Computed values

Within DFT (r2SCAN), a Zr-for-Al substitution paired with a H interstitial defect (Zr_Al–H_i) in alpha-Al2O3 (charge state 0) is found to have a Bader charge of O (mean over 3 atoms 1.9 Å from the defect's centre) of -1.56 e, a Bader charge of Al (one atom 2.7 Å from the defect's centre) of 2.51 e, a Bader charge of O (mean over 3 atoms 2.7 Å from the defect's centre) of -1.67 e, a Bader charge of O (mean over 3 atoms 2.9 Å from the defect's centre) of -1.61 e, a Bader charge of Al (one atom 2.9 Å from the defect's centre) of 2.51 e and a Bader charge of Al (mean over 3 atoms 3.0 Å from the defect's centre) of 2.51 e.

A Be-for-Hf substitution (Be_Hf) in m-HfO2 (charge -2, atom: O with 3 Hf at 2.07 to 2.13 Å, 2.3 Å from the defect) was studied in DFT (r2SCAN), where its Bader charge of O (ground state) equals -1.29 e and its change in the Bader charge of O (from the perfect crystal) equals 0.06 e.

An O atom (in C7H5O2Ru; bonded to C; one of 2 alike) of the adsorbed product of the step O-H* + RuCpEt(CO)2 → O-Ru(C5H5)(CO)2* + C2H6 on α-cristobalite SiO2(101) with 4.9 single silanols per nm² (coverage 0.61 per nm²) was studied in r2SCAN on r2SCAN+rVV10 geometries (remark: the product may have lower forms), where its Bader charge of O (ground state) equals -1.12 e, its Bader charge of O (with the core hole, counting its charge) equals -0.67 e, its adsorbate's gain of Bader electrons with the core hole (which overstates the charge transfer) equals 0.13 and its range of the initial-state O 1s shifts over the like atoms (highest less lowest) equals 0.24 eV.

Within DFT (r2SCAN), an O self-interstitial (O_i) in m-ZrO2 (charge state +2) is found to have a Bader charge of O (one atom 2.8 Å from the defect's centre) of -1.35 e, a Bader charge of O (one atom 3.0 Å from the defect's centre) of -1.36 e, a Bader charge of Zr (one atom 3.0 Å from the defect's centre) of 2.66 e, a Bader charge of O (one atom 3.1 Å from the defect's centre) of -1.35 e, a Bader charge of Zr (mean over 2 atoms 3.1 Å from the defect's centre) of 2.65 e and a Bader charge of O (mean over 2 atoms 3.2 Å from the defect's centre) of -1.33 e.

Within r2SCAN on r2SCAN+rVV10 geometries, a surface O atom (bonded to Ga, Zn and In, and to Ga of the adsorbate; 1.8 Å below the adsorbate-free surface's top heavy atom) beside reacted GaMe3 (split into C2H6Ga (on O) and CH3 (on Ga)) on bare amorphous InGaZnO4 (coverage 0.86 per nm²) (remark: one small patch, and a learned potential made the glass; other products may be lower) is found to have a Bader charge of O (ground state) of -1.30 e and a Bader charge of O (with the core hole, counting its charge) of -0.82 e.

A Sc-for-Hf substitution (Sc_Hf) in ordered Hf0.5Zr0.5O2 (Pc) (polar orthorhombic phase, alternating Hf/Zr (001) layers, charge state -1) was studied in DFT (r2SCAN), where its Bader charge of O (mean over 2 atoms 2.1 Å from the defect's centre) equals -1.33 e, its Bader charge of O (mean over 3 atoms 2.2 Å from the defect's centre) equals -1.33 e, its Bader charge of O (mean over 2 atoms 2.3 Å from the defect's centre) equals -1.33 e, its Bader charge of O (one atom 3.3 Å from the defect's centre) equals -1.32 e, its Bader charge of Zr (mean over 3 atoms 3.4 Å from the defect's centre) equals 2.66 e and its Bader charge of Zr (one atom 3.5 Å from the defect's centre) equals 2.67 e.

A F-for-O substitution (F_O) in bixbyite In2O3 (charge +1, atom: O with 4 In at 2.17 to 2.24 Å and 1 F at 2.76 Å, 2.8 Å from the defect) was studied in DFT (r2SCAN), where its Bader charge of O (ground state) equals -1.27 e and its change in the Bader charge of O (from the perfect crystal) equals 0.02 e.

An O atom (in C6H15O3Si; bonded to C and Si; one of 2 alike) of reacted Si(OEt)4 (split into C6H15O3Si (on Ir and O) and C2H5O (on Ir)) on Ir(111) surface with a 1/4 ML (2×2) oxygen overlayer in fcc hollow sites (surface coverage 0.98 nm⁻²) was studied in r2SCAN on r2SCAN+rVV10 geometries (remark: other products may be lower), where its Bader charge of O (ground state) equals -1.39 e, its Bader charge of O (with the core hole, counting its charge) equals -0.79 e, its adsorbate's gain of Bader electrons with the core hole (which overstates the charge transfer) equals 0.41 and its range of the initial-state O 1s shifts over the like atoms (highest less lowest) equals 0.05 eV.